DFT results

Calculations on a complex of a Cu interstitial and a substitutional Ga impurity at the Si site in alpha-quartz SiO2 (charge -1, spin 1/2, about C1 symmetry, nucleus: Cu with 2 O at 1.96 to 2.29 Å and 1 Si at 2.34 Å, part of the defect and with the most spin) with r2SCAN on HSE06 geometries (remark: this charge is never the stable one) yield an atomic spin population (Voronoi partitioning) of 0.357 electrons. With r2SCAN with HSE06 band edges, we obtain for a substitutional Ru impurity at the Mg site in ordered Mg0.25Zn0.75Se [#215] (alloy with an ordered atomic arrangement) a highest stable defect charge state of 2 e and a lowest stable charge state of -1 e. With LC-ωPBE-D3(BJ)/SMD//B3LYP-D4, we obtain for the cleavage of the Si–N bond of the silicon nitride cluster model Si(OH)3-NHSiH3 by H3PO4 in aqueous solution (cluster-continuum, 1 added explicit waters, etchant at 1 M, addition–elimination via an adduct) (remark: this method missed its lab check) a free energy of the pre-reaction complex with respect to the isolated reactants at 25 °C of 13.9 kJ mol⁻¹, a first transition-state free energy referenced to the reactants at infinite separation (silicon–oxygen bond formation, 25 °C) of 34.8 kJ mol⁻¹, a ΔG of the adduct intermediate with respect to the separate reactants at 25 °C of -8.1 kJ mol⁻¹, a Gibbs free energy of TS2 (Si–N bond cleavage) relative to the separated reactants at 25 °C of 14.8 kJ mol⁻¹ and a ΔG(separated reactants → product complex) at 25 °C of -40.2 kJ mol⁻¹. With RPBE//rev-vdW-DF2, we obtain for the reaction HfH(NH2)CpCl* → HfH(NH2)Cl* + (Cp)* on Hf/N-terminated HfN(100) (remark: this method puts whole depositions too far uphill) a reaction energy at infinite separation of the adsorbed species of 0.94 eV. Calculations on manganese at the Σ13 (31-40)[0001] symmetric tilt boundary of hexagonal close-packed Ru (solute coverage of one atom per 0.83 nm²) with RPBE (remark: only its sign in r2SCAN was checked against measurements; the host has moments that may be an artifact) yield a Rice-Wang change in work of separation per solute atom, solute at its most stable site on either fracture surface (negative if embrittling) of -0.50 eV. Calculations on V_Si near the interface of SiO2 on the 4H polytype of SiC, (11-20) face (3.8 Å inside the 4H-SiC as measured from interface 1, site with 4 bonds to C) with DFT (r2SCAN) (remark: one site in one model; shallow levels aren't counted; the defect moves or rebonds away from this site) yield a stable charge state in the p-type limit (EF at the top of the 4H-SiC valence band) of 2 e and an equilibrium charge state at EF = EC in 4H-SiC of -3 e. Calculations on acid hydrolysis by H3O⁺ of the Si–H bond of the silicon model cluster SiH2(SiH3)–H in water (extra explicit H2O: 3, etchant: 1 mol/L, pathway: direct, no adduct) with ωB97M-V/SMD//B3LYP-D4 (remark: this method missed its lab check; probably too high, as the hydronium must stay beside the bond) yield a reactant complex (RC) electronic energy relative to infinitely separated reactants of -16.5 kJ mol⁻¹ and an electronic energy of the transition state in which Si-O forms, Si-H breaks and 2 H are transferred, measured from the separated reactants of 78.3 kJ mol⁻¹. With hybrid DFT (HSE06), we obtain for a single F-for-O substitution in an amorphous oxide with cation composition In:Ga:Zn = 10:1:1 (site: O, original bonds: In 2.09/2.15/2.26/2.42 Å, Fermi level: CBM, reference states: ½F2 and ½O2) (remark: a learned potential made the glass; not checked against measurements; one site in one model; the ion has left its site, so it's more like an interstitial near a neutral vacancy) an energy required to form the defect in charge state -1 of 0.57 eV. With RPBE//r2SCAN+rVV10, we obtain for the etch step *GaCl + *N + HF(g) + HF(g) → *GaCl-F + *N-H + HF(g), where F is shared with Ga and Ga (HF splitting its H-F bond over GaCl and N, with a second HF as the proton's relay) on GaN(0001), with three Cl for every four top Ga atoms (at a site where one N atom starts bonded to Ga at 1.93, Ga at 1.94, Ga at 1.95, Ga at 1.98 Å, 1.05 nm² cell) (remark: not checked against measurements; other bonds change too; the polar slab has an unscreened field) a pre-reaction coadsorption energy of both molecules, negative when bound of 0.29 eV and an energy of reaction at the most favorable site found, from isolated reactants to desorbed products of 1.27 eV. Calculations on one H2 molecule in amorphous Ta3N5 (at one cell's lowest site, centred 2.48 Å from the nearest atom of the undisturbed glass, closest contact H to N 2.41 Å, at rest) with r2SCAN+rVV10 (remark: a learned potential made the glass; for the intact gas, which may also react with the glass) yield a Bader charge q_mol of the molecule of -0.02 e, a molecular bond length of 0.754 Å, a maximum displacement magnitude among the glass matrix atoms of 0.10 Å and a deformation energy of the glass of 0.06 eV. With ωB97M-V//r2SCAN+rVV10, we obtain for the reaction Ga(C2H5)2* → GaH(C2H5)* + C2H4(g) (β-hydride elimination; the group's β H atom goes to the Ga atom that bore the alkyl) at the two atoms of one dimer (Ge-Ga(C2H5)2 and Ge-H) on otherwise H-covered Ge(001)-2×1 (2.56 nm² cell) (remark: not checked against measurements) a reaction energy ΔEr to the isolated products of 1.47 eV, a ΔE_rxn (adsorbed products, before desorption) of 0.88 eV and a ΔE_des of the gaseous product of 0.60 eV. With HSE06 ΔSCF on r2SCAN+rVV10 geometries, we obtain for a surface Hf atom (bonded to 6 O, and to C of the adsorbate; 1.1 Å below the adsorbate-free surface's top heavy atom) beside reacted AlMe2(OiPr) (split into C4H10AlO (on Hf and O) and CH3 (on Hf)) on pristine (001) facet of m-HfO2 (at a coverage of 0.95/nm²) (remark: its lab check passed, but had no case like this; the surface is metastable, as it has a lower form; its calibration, in a metal, may not carry over; other products may be lower; less sure for a transition metal in a compound) a Hf 4f7/2 core-level binding energy (CLBE, from the surface's pre-adsorption vacuum level, aligned to one measured peak) of 21.99 eV.